{"formula": "CuBeBr₃ (copper beryllium bromide)", "sg": "C222", "xc": "r2SCAN+rVV10", "total magnetic moment per atom [μB per atom]": 0.00}